Calculated properties

## Y6SiSe3S2 in C2/m
r²SCAN results
ΔH_f: -2.00 eV/atom

## Y₂Pd₂Au in #127, (100) surface plane, 3.7 Å thick film
r²SCAN results
average nearest-neighbor distance ⟨d_NN⟩: 2.805 Å
z_max − z_min of the slab's atomic positions: 2.272 Å
min. internuclear distance: 2.755 Å

## HfTaVC2 in R3m, B substituting for C (next to 3 Ta and 3 V), 1 in 14
GGA-PBEsol results
substitutional energy: 0.45 eV

## rhombohedral BiAlO3 in R3c, Ni substituting for Bi, 1 in 8
GGA-PBEsol results
total spin moment per cell: 2.936 μB
highest spin magnetic moment among all atomic sites: 1.660 μB

## TaVO5 in P4/nmm
HSEsol results
theoretical largest eigenvalue gap in the neighborhood of the Fermi level: 3.064 eV
theoretical energy of the lowest unoccupied state relative to the highest occupied state: 3.064 eV

## AgCu₅Zn₄ in #123
SevenNet-0 (machine-learned potential) results
average volume per atom: 13.4 Å3/atom

## SrLaCuS₃ in #63
GW (G₀W₀@r2SCAN) results
onset energy of strong light absorption (abs. coeff. 10/μm): 3.562 eV
spectral reflectance at 589 nm: 19.83 %
refractive index at 589 nm: 2.605
optical constant k at λ = 589 nm: 0.000
refractive index at 193 nm: 2.634
optical constant k at λ = 193 nm: 1.325

## AsP3, Te substituting for As in a sheet, 1 in 12
r2SCAN+rVV10 results
total spin moment per cell: 1 μB
highest spin magnetic moment among all atomic sites: 0.331 μB

## MoWO₆ in #99
PET-OMAD-S (machine-learned potential) results
average volume per atom: 13.9 Å3/atom

## Y₄ScAs₅ in #87
r2SCAN+SOC results
remark: doubtful: it includes the strain energy of another functional's geometry
ΔH_f: -1.78 eV/atom

## La₅Ru₂Zn in #69, neutral N interstitial, calculated in a cell of 32 atoms
TASK results
DOS within ~0.4 eV of E_F: 0.720 states/eV per atom

## Au₅AgSb in #123
r²SCAN results
DOS within ~0.4 eV of E_F: 0.347 states/eV per atom